DFT results

Formula	System	Theory	Remark	¹⁷O C_Q [MHz]
amorphous InGaZnO4 (a-InGaZnO4)	O atom (bonded to 1 Ga and 2 Zn; 3.92 Å from the defect) at an O vacancy (charge +2; the missing O was bonded to 1 In, 1 Ga and 2 Zn; nearest metals Zn at 1.9 Å, Ga at 2.1 Å, Zn at 2.5 Å, In at 3.0 Å and Ga at 3.1 Å)	LAK on r2SCAN geometries	such values missed their lab check; a learned potential made the glass	5.09